Computed values

## ordered Ge0.7Si0.3 (space group R3m, #160), neutral V_{Ge} center (site 5 of 7), 30-atom cell, Si-rich
SevenNet-l3i5 (machine-learned potential) results
ΔEf: 1.42 eV

## Cd4SSeTe2 (space group P3m1, #156), neutral V_{Se} center, 32-atom cell, from the pure elements
PET-OMat-S (machine-learned potential) results
ΔEf: 2.59 eV

## ordered Sn0.2Si0.8C (space group P3m1, #156), neutral V_{Sn} center, 40-atom cell, from the pure elements
PBEsol results
ΔEf: 4.22 eV

## GaAl5As6 (space group Pmm2), neutral As vacancy (site 1 of 4), 24-atom cell, from the pure elements
PBE results
ΔEf: 3.90 eV

## Al3La3N2O6 (space group Cm, #8), neutral V_{Al} center (4-fold site), 28-atom cell, from the pure elements
MACE-MPA-0 (machine-learned potential) results
ΔEf: 6.54 eV

## B2 ruthenium aluminide (space group Pm-3m, #221), neutral Al_{Ru} center, 32-atom cell, Al-rich
PBE results
remark: doubtful: it includes the strain energy of another functional's geometry
ΔEf: -1.02 eV

## Ti6HfN7 (space group P-1, #2), neutral V_{Ti} center (site 2 of 3), 28-atom cell, from the pure elements
PBE results
ΔEf: 3.13 eV

## MoW2Ge2Si4 (space group Fmm2, #42), neutral V_{Si} center (next to 2 Ge, 3 Mo, 3 Si and 2 W), 27-atom cell, from the pure elements
LAK results
remark: doubtful: it includes the strain energy of another functional's geometry
ΔEf: 2.35 eV

## NbZr3C4 (space group R-3m, #166), neutral V_{Zr} center (site 2 of 2), 32-atom cell, from the pure elements
PET-OMAD-S (machine-learned potential) results
ΔEf: 9.34 eV

## CuPt-ordered GaAlAs2 (space group R3m), neutral Ga vacancy, 28-atom cell, from the pure elements
PBE results
remark: doubtful: it includes the strain energy of another functional's geometry
ΔEf: 3.32 eV

## BaNa4S2Br2 (space group P4/mmm, #123), neutral O_{i} center, 36-atom cell, from the pure elements
PBE+D3(BJ) results
remark: doubtful: it includes the strain energy of another functional's geometry
ΔEf: -1.05 eV

## ordered Sn0.25Si0.75C (space group P3m1, #156), neutral V_{Sn} center, 32-atom cell, from the pure elements
PBEsol results
ΔEf: 4.45 eV